* baddeleyite (ZrO2), Ru_i: HSE06 (remark: further charges may be stable) (+4/+3) charge transition level above the VBM 1.10 eV, (+4/+3) charge transition level below the CBM 4.16 eV, (+3/+2) charge transition level above the VBM 1.78 eV, (+3/+2) charge transition level below the CBM 3.47 eV, (+2/+1) charge transition level above the VBM 2.88 eV, (+2/+1) charge transition level below the CBM 2.38 eV